Calculated properties

A C atom (in C8H18MoN2; bonded to 3 H and C; one of 6 alike) of the adsorbed product of the step O-H* + O-Mo(NtBu)2(NMe2)* → (O)2Mo(NtBu)2* + HNMe2 (earlier: Mo(NtBu)2(NMe2)2 binds at O-H and loses NMe2 as HNMe2) on a-SiO₂ with OH coverage of 4.1 nm⁻² (at a coverage of 0.69/nm²) was studied in r²SCAN ΔSCF on r²SCAN+rVV10 geometries (remark: not checked against measurements; one small patch, and a learned potential made the glass; the surface is metastable, as it has a lower form; the product may have lower forms), where its core-level C 1s binding-energy shift (relative to C bonded to 3 H and C in gaseous Mo(NtBu)2(NMe2)2) equals 0.11 eV, its initial-state part of the C 1s shift (relative to C bonded to 3 H and C in gaseous Mo(NtBu)2(NMe2)2) equals 0.61 eV and its final-state (screening) part of the C 1s shift (relative to C bonded to 3 H and C in gaseous Mo(NtBu)2(NMe2)2) equals -0.50 eV.